| formula | system | theory | remark | result |
|---|---|---|---|---|
| unsupported (101) nanosheet comprising 6 cationic layers of t-ZrO₂ (P42/nmc) | indexed on a 3.6 × 3.6 × 5.2 Å cell, with 2 H2O taken up on each face, doped with 1 Al for Zr and 1 interstitial H per 45 Å² cell, dopants in the outermost cation layer | r²SCAN+rVV10 | not checked against measurements | energy of solution of aluminum from corundum and H₂O, forming monoclinic ZrO₂ -0.390 eV per Al |
| a free-standing (001) film of 6 cation layers cut from antipolar orthorhombic (Pbca) HfO2 | indexed on a 10.0 × 5.2 × 5.0 Å cell, bare, doped with 1 Al for Hf and 1 interstitial H per 52 Å² cell, dopants in the outermost cation layer | r²SCAN on r²SCAN+rVV10 geometries | not checked against measurements | energy of solution of aluminum from corundum and H₂O, forming monoclinic HfO₂ -1.060 eV per Al; Δ(E_vac,near − E_vac,far) on doping (faces near to and far from the dopants) -0.99 eV |